First-principles data

## tetragonal La2Al2B9 (I4/mmm, no. 139), element: Al
r²SCAN results
average screening-induced shift of the aluminum 2p3/2 level: 0.05 eV